Within optB88-vdW//rev-vdW-DF2, the elementary step CCHCHO* + O* → CCHCO* + OH* on Ru(0001) (remark: not checked against measurements) is found to have an energy of reaction with all species adsorbed separately of 0.65 eV.
the elementary step MoO2Br2* + H* → MoO2Br* + HBr* on Mo(111) was studied in optB88-vdW//rev-vdW-DF2 (remark: this method puts whole depositions too far uphill), where its energy of reaction with all species adsorbed separately equals 1.87 eV.